Calculated properties

Mg2SnGeP4 (space group I-4, tetragonal) by r²SCAN -> magnetic moment 0.0 Bohr magnetons per atom
Cd2SnS4 (space group I-42m) by r²SCAN -> electronic part of the relative permittivity at the r²SCAN level 5.18
Ni5GeSe2 (space group I4/mmm, tetragonal) by r²SCAN -> bulk modulus K 43 GPa
In2GeTe (space group I-42d, tetragonal) by HSE06 with spin-orbit coupling where it matters, at 300 K -> valence-band DOS effective mass md* from HSE06 0.29 m₀
Ga7Al24RuN32 (space group Cm, monoclinic) by r²SCAN -> shear modulus 118 GPa, E 298 GPa
Ca2Sn3O8 (space group C2/m) by r2SCAN+rVV10 -> E_form -2.4 eV per atom
C14 ScRu2, (11-23) facet by r2SCAN+rVV10 -> surface energy σ 2.7 J/m²
NaGdCl4 (space group P-1, triclinic) by r²SCAN -> density ρ 3.47 g/cm^3, energy above the convex hull of competing phases -3 meV/atom, cohesive energy 4.15 eV per atom
MgHg2Se3 (space group Imm2, orthorhombic) by HSE -> calculated band gap 0.9 eV
AgBi2F12 (space group P-1, triclinic) by r2SCAN+D4 -> E_form -1.9 eV per atom
RbHf2Br9 (space group P2/c, monoclinic) by G0W0@r2SCAN -> min. Eg^dir (G0W0, r2SCAN start) 5.46 eV, energy difference between the lowest direct and fundamental quasiparticle gaps (G₀W₀, r²SCAN starting point) 0.10 eV
Mg8MnIn7F40 (space group C2, monoclinic) by r²SCAN -> calculated band gap 2.2 eV
PrMnGe (space group P4/nmm, tetragonal) by r²SCAN -> cell volume per atom 22 Å3/atom
LaRh3Ga2 (space group P6/mmm, hexagonal) by r²SCAN -> E_form -0.9 eV per atom
Sc3Ni6Zn2 (space group Im-3m) by r2SCAN+rVV10 -> magnetic moment 0.0 Bohr magnetons per atom
ScIn3S6 (space group R-3, rhombohedral), spin-paired calculation by r2SCAN+rVV10 -> E_form -1.1 eV per atom
Zn16Ta7NbN24 (space group Pm, monoclinic) by r2SCANh -> E_form -0.7 eV per atom
Bi2Ge2S5 (space group P-3m1, trigonal) by r²SCAN -> bulk modulus K 29 GPa
HfZr3 (space group P-6m2, hexagonal) by r²SCAN -> magnetic moment 0.0 Bohr magnetons per atom
tetragonal LiInO2 by r²SCAN -> ε_STH − ε_VBM 1.34 eV, EST (hole) 0.25 eV
Pd3Au2Bi (space group P-3m1, trigonal), (11-20) facet, slab: large by RPBE -> ΔE_ads(CO) at the RPBE level -0.83 eV
MgB9N (space group R-3m), interstitial Cl by r2SCAN, against HSE06's band edges -> depth of the donor charge transition level from the CBM 0.83 eV, acceptor transition level relative to the valence band maximum 1.65 eV, trap depth of the deepest defect level, relative to the nearest band edge 0.83 eV
In2Te (space group Fmmm, orthorhombic) by r²SCAN -> magnetic moment 0.0 Bohr magnetons per atom
NaBiO2 (space group C2/c, monoclinic) by DD-r2SCANH with spin-orbit coupling -> Eg^dir − Eg (DD-r2SCANH) 0.00 eV
CaC2-type BaC2 by r²SCAN -> E_form -0.1 eV per atom; vs expt.: formation enthalpy = -18 kcal/mol (298 K)
Mg2GaSbN4 (space group Pmn21, orthorhombic) by a calculation of effective masses (r2SCAN on HSE06's structure, without spin-orbit coupling) -> energy of the lowest opposite-spin conduction state above the conduction band minimum 0.00 eV, splitting between the lowest and next conduction bands at the conduction band minimum 2.00 eV, minimum splitting between the top two valence bands near the VBM 0.02 eV, effective hole mass mh* along the direction of smallest mass 0.77 m₀, hole effective mass in the heaviest direction 8.63 m₀, energy separation between the VBM and the opposite-spin valence band edge 0.00 eV
Ba2Zn6Si3 (space group P-62m, hexagonal) by r²SCAN -> magnetic moment 0.0 Bohr magnetons per atom
SrLaO2(O2) (space group Amm2), (001) surface, another cut by r2SCAN+rVV10 (remark: may be polar) -> surface energy σ 0.7 J/m²
SrCaSn (space group Pnma, orthorhombic) by the study of doping limits (r2SCAN+rVV10, against HSE06's band edges) -> depth of the n-type pinning level below the bottom of the conduction band -0.78 eV, p-type dopability limit above the valence band edge -0.68 eV, lower of the two doping limits, each measured into the gap from its band edge -0.78 eV
MoBe12 (space group I4/mmm, tetragonal), (310) facet by r²SCAN -> surface energy σ 2.5 J/m²
NaHgGe (space group P21/c), (010) surface by LDA -> surface energy σ 0.6 J/m²
AuCd2 (space group Fm-3m, cubic) by r²SCAN -> magnetic moment 0.0 Bohr magnetons per atom